Simulation summary

formula, symmetry, system, theory, remark, result, expt.
RhCoPt2, C2/m, -, SevenNet-l3i5 (machine-learned potential), -, atomic volume 14.5 Å³/atom, -
VSeTe, P-3m1, P-3m1 order with 10% unlike pairs, PBE+D3(BJ), -, atomic volume 21.7 Å³/atom, -
R8 germanium, R-3, "+3% biaxial strain in the (0001) plane, other dimensions held", Tersoff (force field), -, E_strained − E_unstrained 50.69 meV per atom; average in-plane stress (σxx + σyy)/2 (tensile > 0) 6.054 GPa, -
TiSiO4 (titanium orthosilicate), Cmmm, -, GGA-PBEsol, doubtful, static k value 103.2, "Ti0.5Si0.5O2 (alloy): static permittivity = 23 (sol-gel film calcined at 600 C, 0.5 kHz to 13 MHz, approximate)"
GeSi6Sn, P-42m, +1.5% uniaxial strain along [110], PET-OMat-S (machine-learned potential), without LO-TO splitting, maximum zone-center phonon frequency (no LO-TO splitting) 460 1/cm, -
NaCl-type hafnium monocarbide, -, +1% uniaxial strain along [001], GGA-PBEsol, without LO-TO splitting, maximum zone-center phonon frequency (no LO-TO splitting) 472 1/cm, -
chalcopyrite magnesium silicon nitride, -, -, DFT-LDA, -, formation energy from the elements -1.50 eV/atom, -
YAlO3, Imma, -, GGA-PBE, -, ρ 5.235 g/cm3; average nearest-neighbor distance 1.974 Å; a-axis length 5.250 Å; length of lattice vector b 7.504 Å; c lattice constant 5.278 Å; minimum Al–neighbor distance d_min 1.900 Å, "YAlO3 (perovskite, Pnma): density = 5.37 g/cm³ (single crystal)"
BaO6SnSrZr, F-43m, +0.8% biaxial strain in the (001) plane, HSE06@PBE, -, calculated bandgap energy 6.03 eV, -
O6SnSr2Ti, P4/mmm, at 6 GPa, PET-OMAD-S (machine-learned potential), -, lowest zone-center optical phonon frequency (negative if imaginary) -147.2 1/cm, -
Pb2P2O7 (lead(II) pyrophosphate), P21/c, -, GGA-PBEsol, -, hole effective mass mh* harmonically averaged over directions 0.999 m0, -
HfSi8Ti7, Pmmm, +1.6% uniaxial strain along [010], GGA-PBEsol, -, distance from silicon to the furthest atom in its first coordination sphere 2.936 Å; mean transverse normal strain -0.611 %, -